Formula, Symmetry, Case, Method, Remark, Result
"Al in place of Ta in the a-HfO₂ stack between TaN(001) electrodes, with an added 4.8 O/nm²", -, "electrode surface layer at interface 1, local coordination 5×N + 1×O, areal concentration 8.0×10¹³ cm⁻²", DFT (PBEsol), one site in one model; not checked against measurements, formation energy at the electrode's Fermi level (against fcc Al and bcc Ta) -0.02 eV
Mg-doped polar orthorhombic HfO₂ (Pca2₁) with Mg on 3.12% of cation sites and charge-compensating vacancies on 1.56% of O sites, -, "Hf₃₁MgO₆₃ SQS supercell, one configuration, matched to the polar phase's (111) plane at +1% biaxial strain, own lowest-energy orientation", DFT (r2SCAN), not checked against measurements, shortest pseudocubic lattice parameter 5.052 Å; intermediate pseudocubic lattice parameter 5.083 Å; longest pseudocubic lattice parameter 5.267 Å
GaF3(01-12) at its sixfold site, -, "reaction Ga* + 3 F* → Ga vacancy + GaF3(g) at a top Ga atom (originally bonded to 6 F), 2.01 nm² cell", rev-vdW-DF2//r²SCAN+rVV10, not checked against measurements, energy cost of releasing the etch product from the surface into the gas phase 3.62 eV
the gas-phase reaction HfCl3(NHiPr) → HfCl3 + NHiPr, -, -, ωB97M-V//PBE0-D3(BJ), not checked against measurements, bond dissociation energy at 298 K (as an enthalpy) 428.8 kJ/mol; Gibbs free energy change of the reaction at 298 K and 1 bar 373 kJ/mol; Gibbs free energy change of the reaction at 500 K and 1 bar 333 kJ/mol; Gibbs free energy change of the reaction at 700 K and 1 bar 294 kJ/mol
face-centered cubic thallium metal, -, r²SCAN geometry, PBEsol + Boltzmann transport with a constant mean free path, the same calculation in r2SCAN missed its lab check; the lattice has imaginary phonons at 295 K in one or more functionals, ordinary Hall coefficient R0 in the weak-field limit at 295 K (negative for electron-like carriers) 0.936 ×10⁻¹⁰ m³/C
interstitial molecular O₂ in amorphous InGaZnO₄ quenched at 3 K/ps, -, "charge -1, as a superoxide ion, with O bonded to Zn at 2.10 Å, and O bonded to In at 2.26 Å", DFT (r2SCAN), a learned potential made the glass, distance between the two bonded oxygen atoms 1.320 Å; harmonic wavenumber of the highest localised defect vibration (host immobilised) 1177 cm-1; average partial charge of that oxygen from Bader analysis -0.40 e
surface dissociation step NHNH(ad) → 2 NH(ad) on iridium(211), -, -, harmonic transition-state theory on rev-vdW-DF2, this method missed its lab check on barriers, "lg(k_fwd/s⁻¹) at 200 °C 2.4; lg(k_fwd/s⁻¹) at 300 °C 4.2; lg(k_fwd/s⁻¹) at 400 °C 5.4; log10 of the reverse rate constant in s⁻¹ at 300 °C, per site at unit coverages -6.5; log10 of the reactive uptake coefficient per gas-surface collision at T = 300 °C 0.0"
pristine Mo(110), -, "reaction MoO2Cl2 → MoO2Cl* + Cl* at a full inhibitor layer of N,N-dimethylaniline (bound by PhNMe2 → C8H10N* + ½ H2; 2.0 per nm²), 1.54 nm² supercell", r²SCAN+rVV10, not checked against measurements, reaction energy from the separated reactants to the adsorbed products -2.16 eV
w-ZnO:Ca with Ca at 33.3% of cation sites, -, "zero external stress, random alloy modelled by one Zn₃₂Ca₁₆O₄₈ SQS, no domain walls", DFT (PBEsol), not checked against measurements, elastic stiffness constant C11 158 GPa; elastic stiffness constant C12 105 GPa; elastic stiffness constant C13 95 GPa; elastic stiffness constant C33 118 GPa; elastic stiffness constant C44 33 GPa
3C-SiC, F-43m, "Cu on Si's site, in its lowest form at each charge", hybrid DFT (HSE06), not checked against measurements, "relaxation volume of the defect with charge 0 3.4 Å³; strain derivative of the formation energy in charge state 0 under tensile biaxial strain in the (001) plane -65 meV/%; strain derivative of the defect formation energy under uniaxial tension along [110], charge state 0 -34 meV/%"
bare Co(0001) surface, -, "surface Co atom (bonded to 9 Co, and to Mo of the adsorbate; 0.1 Å below the adsorbate-free surface's top heavy atom) beside reacted MoOCl4 (split into Cl2MoO (on Co) and 2 × Cl (on Co)), adsorbed at a surface density of 1.19 × 10¹⁴ per cm²", r²SCAN+rVV10, other products may be lower, shortest Co–Co bond length 2.34 Å; Co-Co bond length (max) 2.66 Å; Co–Mo bond length to the adsorbate 2.22 Å
densified vitreous SiO₂, -, "reaction Si-O + H2O → Si-OH + H-O of one molecule with one Si-O bond, single typical site, bond length 1.61 Å, target Si coordination: 4 O, leaving O coordination: 2 Si, bond angle at O: 143°, molecule alongside but not yet reacted", r²SCAN+rVV10, the glass is a bond-switching model; other bonds change too, QTAIM charge of the attacked Si center 3.28 e; q_Bader(leaving O) -1.63 e; Bader charge on the O atom of the molecule -1.33 e; partial charge (Bader) on the transferred H 0.66 e